Compound & System & Theory & Remark & κ_lat at room temperature with the defects modeled as pure mass disorder [W/m·K] \\
\hline
4H-silicon carbide & Be-for-C substitution, 4H, C(k) site, q = -2, defect concentration 1×10²⁰ cm⁻³, free-carrier scattering neglected, directionally averaged & r²SCAN + T-matrix and Boltzmann transport & this method missed its lab check on dopants that give free carriers; the change in the bonds probably reaches beyond the atoms calculated & 426 \\